DFT results

| crystal | symmetry | theory | result |
|---|---|---|---|
| AuInTi6 | #200 | DFT (r2SCAN) | DOS at E_F 0.93 per eV per atom |
| F6Li2Mn2O | #2 | r2SCAN+U | E_hull 23 meV/atom; theoretical density 3.58 g/cc |
| LiPN2 | P43212 | r2SCAN shifted to the HSE06 gap | refractive index extrapolated to infinite wavelength 1.96; high-frequency dielectric constant 3.82; refractive index at a wavelength of 589 nm 1.98; Δn (long-wavelength limit) 0.006; birefringence at a wavelength of 589 nm 0.008; Abbe number V_d 50 |
| Ba2In3Ni2 | #12 | DFT (r2SCAN) | Ni quadrupolar coupling constant C_Q (absolute value) 8.73 MHz; highest NQR transition frequency for Ni 4.57 MHz |